AgAuBi6 (R-3, No. 148) was studied in r2SCAN+rVV10, where its field gradient Vzz (Au) equals 11.8 ×10²¹ V/m², its field gradient's asymmetry (Au) equals 0.00, its quadrupole coupling size (Au) equals 156 MHz and its highest NQR line (Au) equals 78.2 MHz. Y4RuAu (C2/c, No. 15) was studied in r2SCAN, where its field gradient Vzz (Au) equals 14.8 ×10²¹ V/m² and its field gradient's asymmetry (Au) equals 0.90. Within r2SCAN, NaLiHgO2 (P3m1, No. 156) is found to have a field gradient Vzz (Hg) of -23.6 ×10²¹ V/m², a field gradient's asymmetry (Hg) of 0.00, a quadrupole coupling size (Hg) of 221 MHz and a highest NQR line (Hg) of 111 MHz. Within r2SCAN, Sc3NiPt2In3 (P-62m, No. 189) is found to have a field gradient Vzz (Pt) of 34.7 ×10²¹ V/m² and a field gradient's asymmetry (Pt) of 0.00. Within r2SCAN, Ba3Zn (Pnma) is found to have a field gradient Vzz (Zn) of 1.76 ×10²¹ V/m², a field gradient's asymmetry (Zn) of 0.84, a quadrupole coupling size (Zn) of 5.20 MHz and a highest NQR line (Zn) of 1.41 MHz. Within r2SCAN, MgIr2Ge (Cmcm, No. 63) is found to have a field gradient Vzz (Ir) of -4.64 ×10²¹ V/m² and a field gradient's asymmetry (Ir) of 0.58. Within r2SCAN, La2Ir2Pt2P3 (I-4m2, No. 119) is found to have a field gradient Vzz (Ir) of -12.8 ×10²¹ V/m² and a field gradient's asymmetry (Ir) of 0.20. L12-ordered AgAu3 was studied in r2SCAN, where its field gradient Vzz (Au) equals -4.25 ×10²¹ V/m², its field gradient's asymmetry (Au) equals 0.00, its quadrupole coupling size (Au) equals 56.2 MHz and its highest NQR line (Au) equals 28.1 MHz. Within r2SCAN, Cr2IrB2 (Cmcm, No. 63) is found to have a field gradient Vzz (Ir) of 17.4 ×10²¹ V/m², a field gradient's asymmetry (Ir) of 0.12, a quadrupole coupling size (Ir) of 343 MHz and a highest NQR line (Ir) of 172 MHz. Within r2SCAN+rVV10, Li2AgAuI4 (I-42m, No. 121) is found to have a field gradient Vzz (Au) of -0.34 ×10²¹ V/m², a field gradient's asymmetry (Au) of 0.00, a quadrupole coupling size (Au) of 4.43 MHz and a highest NQR line (Au) of 2.22 MHz. Hf2Co3Ir (R-3m, No. 166) was studied in r2SCAN, where its field gradient Vzz (Hf) equals 2.78 ×10²¹ V/m², its quadrupole coupling size (Hf) equals 226 MHz and its highest NQR line (Hf) equals 48.5 MHz. Mg3IrSn3 (P63/mmc, No. 194) was studied in r2SCAN, where its field gradient Vzz (Ir) equals -5.51 ×10²¹ V/m² and its field gradient's asymmetry (Ir) equals 0.00. Within r2SCAN+rVV10, MnIrO6 (C2) is found to have a field gradient Vzz (Mn) of 0.52 ×10²¹ V/m², a quadrupole coupling size (Mn) of 4.16 MHz, a highest NQR line (Mn) of 1.10 MHz, a field gradient Vzz (Ir) of -16.5 ×10²¹ V/m² and a field gradient's asymmetry (Ir) of 0.62. Mn2Fe2NiIrAl2 (P-4m2) was studied in r2SCAN, where its field gradient Vzz (Ir) equals -4.39 ×10²¹ V/m², its field gradient's asymmetry (Ir) equals 0.84, its quadrupole coupling size (Ir) equals 86.7 MHz and its highest NQR line (Ir) equals 48.2 MHz. Ba2Rh2Ga (R-3m, No. 166) was studied in r2SCAN+rVV10, where its field gradient Vzz (Ba) equals -3.11 ×10²¹ V/m², its field gradient's asymmetry (Ba) equals 0.00, its quadrupole coupling size (Ba) equals 17.8 MHz, its highest NQR line (Ba) equals 8.89 MHz, its field gradient Vzz (Rh) equals 11.5 ×10²¹ V/m² and its field gradient's asymmetry (Rh) equals 0.00. Within r2SCAN, AuSn5P4 (I4/mmm, No. 139) is found to have a field gradient Vzz (Au) of 0.76 ×10²¹ V/m², a field gradient's asymmetry (Au) of 0.00, a quadrupole coupling size (Au) of 10.0 MHz and a highest NQR line (Au) of 5.01 MHz. La2IrSn (Cmcm, No. 63) was studied in r2SCAN, where its field gradient Vzz (Ir) equals -56.1 ×10²¹ V/m² and its field gradient's asymmetry (Ir) equals 0.07. Ir2Zn5Ga (Immm) was studied in r2SCAN, where its field gradient Vzz (Ir) equals -11.9 ×10²¹ V/m², its field gradient's asymmetry (Ir) equals 0.40, its quadrupole coupling size (Ir) equals 236 MHz and its highest NQR line (Ir) equals 121 MHz. AuGe3Te4 (Amm2, No. 38) was studied in r2SCAN+rVV10, where its field gradient Vzz (Au) equals 2.46 ×10²¹ V/m², its field gradient's asymmetry (Au) equals 0.33, its quadrupole coupling size (Au) equals 32.6 MHz and its highest NQR line (Au) equals 16.6 MHz. Within r2SCAN, Hf3MnIr2 (P4/mmm, No. 123) is found to have a field gradient Vzz (Ir) of -13.2 ×10²¹ V/m² and a field gradient's asymmetry (Ir) of 0.00. Within r2SCAN, Ni4Pt (I4/m, No. 87) is found to have a field gradient Vzz (Pt) of 1.60 ×10²¹ V/m² and a field gradient's asymmetry (Pt) of 0.00. Within r2SCAN, La3FeAl3Si2 (P-62m, No. 189) is found to have a field gradient Vzz (La) of 8.07 ×10²¹ V/m², a field gradient's asymmetry (La) of 0.34, a quadrupole coupling size (La) of 40.2 MHz, a highest NQR line (La) of 8.52 MHz, a field gradient Vzz (Fe) of -5.19 ×10²¹ V/m² and a field gradient's asymmetry (Fe) of 0.53. TlOsO4 (I41/a, No. 88) was studied in r2SCAN, where its field gradient Vzz (Os) equals -12.6 ×10²¹ V/m², its field gradient's asymmetry (Os) equals 0.00, its quadrupole coupling size (Os) equals 262 MHz and its highest NQR line (Os) equals 131 MHz. PdAu2F8 (P21/c, No. 14) was studied in r2SCAN, where its field gradient Vzz (Au) equals -25.0 ×10²¹ V/m², its field gradient's asymmetry (Au) equals 0.17, its quadrupole coupling size (Au) equals 330 MHz and its highest NQR line (Au) equals 166 MHz. Within r2SCAN, La2NbPt3Ge4 (P-4m2, No. 115) is found to have a field gradient Vzz (Nb) of 0.52 ×10²¹ V/m². Li2TiIr2ZnGa2 (P-4m2, No. 115) was studied in r2SCAN, where its field gradient Vzz (Ir) equals 2.83 ×10²¹ V/m². Ag2AuZn4 (Cmmm, No. 65) was studied in r2SCAN, where its field gradient Vzz (Au) equals -6.84 ×10²¹ V/m², its field gradient's asymmetry (Au) equals 0.06, its quadrupole coupling size (Au) equals 90.4 MHz and its highest NQR line (Au) equals 45.2 MHz. Within r2SCAN, YbPtGa (Pnma, No. 62) is found to have a field gradient Vzz (Pt) of 23.3 ×10²¹ V/m² and a field gradient's asymmetry (Pt) of 0.20. La2Pd4AuGa3 (P-4m2) was studied in r2SCAN, where its field gradient Vzz (Au) equals 2.31 ×10²¹ V/m² and its field gradient's asymmetry (Au) equals 0.00. Y4IrCu3 (Pmm2) was studied in r2SCAN, where its field gradient Vzz (Ir) equals -16.5 ×10²¹ V/m², its field gradient's asymmetry (Ir) equals 0.29, its quadrupole coupling size (Ir) equals 326 MHz and its highest NQR line (Ir) equals 165 MHz. Zr2TiIr2In3 (Amm2, No. 38) was studied in r2SCAN, where its field gradient Vzz (Ir) equals 21.8 ×10²¹ V/m², its field gradient's asymmetry (Ir) equals 0.23, its quadrupole coupling size (Ir) equals 430 MHz and its highest NQR line (Ir) equals 217 MHz. HgSO4 (mercuric sulfate) (Pmn21, No. 31) was studied in r2SCAN, where its field gradient Vzz (Hg) equals 20.6 ×10²¹ V/m², its field gradient's asymmetry (Hg) equals 0.70, its quadrupole coupling size (Hg) equals 193 MHz, its highest NQR line (Hg) equals 104 MHz and its field gradient's asymmetry (S) equals 0.05.